Computed values

compound & symmetry & case & theory & remark & result & experiment \\
\hline
zinc-blende GeSi & - & B$_{\mathrm{Si}}$ & HSE06 + a hydrogenic model with r2SCAN's band mass & not checked against measurements & ε(0/-) − E$_{v}$ 0.03 eV; E$_{c}$ − ε(0/-) 1.06 eV & - \\
hafnium orthosilicate & I4$_{1}$/amd, #141 & W$_{\mathrm{i}}$ & DD-RSH-CAM & a lower state may be missing; spin-orbit coupling matters here, and is left out; less sure for a partly filled d or f shell; this method missed its lab check & ε(2-/4-) − E$_{v}$ 7.40 eV; E$_{c}$ − ε(2-/4-) 1.46 eV & - \\
wurtzite gallium(III) nitride & - & N$_{\mathrm{i}}$-N$_{\mathrm{i}}$, ground-state structure at each charge state q & hybrid DFT (HSE06) & not checked against measurements & ε(+/0) − E$_{v}$ 2.34 eV; d(E$_{T}$ − E$_{V}$)/dp, +1/0 level -2 meV/GPa; pressure coefficient of E$_{C}$ − ε(+1/0) 40 meV/GPa & - \\
cubic Y2O3 & Ia-3 & F on O's site next to interstitial H, in its lowest form at each charge & hybrid DFT (HSE06) & the pair may not be bound; not checked against measurements & ε(2+/0) − E$_{v}$ 3.16 eV; d(E$_{T}$ − E$_{V}$)/dp, +2/0 level -3 meV/GPa; pressure coefficient of E$_{C}$ − ε(+2/0) 32 meV/GPa & - \\
monolayer puckered SnSe (free-standing) containing Se_Sn & - & - & r2SCAN+rVV10 + spin-orbit coupling & the same atoms are lower as another defect; an unsure charge correction; such values missed their lab check & ε(0/2-) − E$_{v}$ 0.40 eV; E$_{c}$ − ε(0/2-) 0.90 eV; position of the 0/-2 defect transition level relative to E$_{vac}$ -4.25 eV & - \\
an adatom of Ag on free-standing monolayer 2H-WS2 & - & - & hybrid DFT (HSE06) & such values missed their lab check & ε(+/0) − E$_{v}$ 1.19 eV; E$_{c}$ − ε(+/0) 1.17 eV; position of the +1/0 defect transition level relative to E$_{vac}$ -4.92 eV; ε(0/-) − E$_{v}$ 2.63 eV; E$_{c}$ − ε(0/-) -0.27 eV; position of the 0/-1 defect transition level relative to E$_{vac}$ -3.48 eV & - \\
diamond cubic Si & Fd-3m & Se on Si's site, in its lowest form at each charge & DFT (r2SCAN) & - & ε(2+/+) − E$_{v}$ 0.19 eV; d(E$_{T}$ − E$_{V}$)/dp, +2/+1 level -3 meV/GPa; pressure coefficient of E$_{C}$ − ε(+2/+1) -15 meV/GPa & Si (Fd-3m): defect level below the conduction band = 0.3 eV (for Se, double donor, D0 to D+, DLTS) \\
rhombohedral yttrium oxyfluoride & - & B$_{\mathrm{i}}$ & r2SCAN with HSE06 band edges & a lower state may be missing; an unsure finite-size correction; the host's gap may be too narrow & ε(3+/+) − E$_{v}$ 4.23 eV; E$_{c}$ − ε(3+/+) 2.41 eV & - \\
In substitutional at the Sn site of freestanding single-layer SnO & - & - & dielectric-dependent range-separated hybrid r2SCAN & the defect holds the carrier little better than the perfect sheet does; an unsure charge correction; such values missed their lab check & ε(-/2-) − E$_{v}$ 5.19 eV; E$_{c}$ − ε(-/2-) 0.43 eV; position of the -1/-2 defect transition level relative to E$_{vac}$ -1.87 eV & - \\
fluorite calcium fluoride & - & As$_{\mathrm{F}}$ & DD-RSH-CAM & a lower state may be missing; an unsure finite-size correction; the carriers may be the host's own; a charge may not be stable; the host's gap may be too wide & ε(6+/4+) − E$_{v}$ 3.02 eV; E$_{c}$ − ε(6+/4+) 10.32 eV & - \\
β-silicon carbide & - & Ti$_{\mathrm{i}}$ & G0W0 from r2SCAN + r2SCAN relaxation energies & a lower state may be missing; less sure for a partly filled d or f shell; not converged with the cell's size; not checked against measurements & ε(+/0) − E$_{v}$ 2.45 eV & - \\
2H-tungsten diselenide & - & Na$_{\mathrm{W}}$ & DD-RSH-CAM & - & ε(0/-) − E$_{v}$ 0.50 eV; E$_{c}$ − ε(0/-) 1.01 eV; ε(-/2-) − E$_{v}$ 0.92 eV; E$_{c}$ − ε(-/2-) 0.59 eV & - \\